Computed values

We ran r²SCAN+D3(BJ) on an atomically thin sheet of SbInSeTe₂ in R3m, rhombohedral (layer count 2) (remark: doubtful) and found that its ionization potential (IP) is 4.43 eV. We ran GW (G0W0 from r²SCAN) on Y₃In₃Ga₂N₈ in Pm, monoclinic and found that its calculated max. energy gap near EF is 1.469 eV and its calculated energy of the lowest unoccupied state relative to the highest occupied state is 1.469 eV.